Simulation summary

[PBEsol on HSE06 geometries] Si, C-Sb pair (C_i–Sb_Si), charge +2, spin 1/2, about Cs symmetry, nucleus: Si with 1 C at 1.77 Å and 2 Si at 2.29 Å, 1.77 Å from the atom with the most spin (remark: another electronic state than HSE06's; the isotropic part lacks core polarization): isotropic ²⁹Si hyperfine parameter A_iso = 5.69 MHz, axial component b of the ²⁹Si hyperfine tensor (A∥ = a + 2b) = -0.12 MHz